Computed values

At the r2SCAN level, MgZnO₂(Pmc21):F_O 3.12%, 1.3×10²¹ cm⁻³ (ordered alloy, periodic array of neutral dopants, site beside 2 Mg and 2 Zn, at the undoped r2SCAN lattice, a competing form, moved to the site beside 2 Mg and 2 Zn, site symmetry m) (remark: not checked against measurements) shows an energy relative to the preferred form with site symmetry m of 0.04 eV, a mean nearest-neighbor distance of F of 2.145 Å, a shortest nearest-neighbor distance of F of 1.989 Å, a longest nearest-neighbor distance of F of 2.337 Å and a displacement of F from the lattice site of 0.10 Å.
At the r2SCAN level, monoclinic β-Ga₂O₃ (C2/m) with 4.17% of the Ga atoms replaced by Mn (1.6×10²¹ cm⁻³) (periodic array of neutral dopants, site beside 6 O, at the undoped r2SCAN lattice, lowest competing form, site symmetry 1) (remark: not checked against measurements) shows an energy relative to the preferred form with site symmetry m of 0.00 eV, a mean nearest-neighbor distance of Mn of 2.020 Å, a shortest nearest-neighbor distance of Mn of 1.914 Å, a longest nearest-neighbor distance of Mn of 2.211 Å, a displacement of Mn from the lattice site of 0.03 Å and a magnetic moment per dopant of 4 μB.
According to r2SCAN, MgZnO₂:W (Pmc2₁, No. 26) with W substituting for 3.12% of the Mg (6.6×10²⁰ cm⁻³) (ordered alloy, periodic array of neutral dopants, at the undoped r2SCAN lattice, a competing form, site symmetry m) (remark: not checked against measurements) has an energy relative to the preferred form with site symmetry m of 0.04 eV, a mean nearest-neighbor distance of W of 2.034 Å, a shortest nearest-neighbor distance of W of 1.923 Å, a longest nearest-neighbor distance of W of 2.345 Å, a displacement of W from the lattice site of 0.40 Å and a magnetic moment per dopant of 2 μB.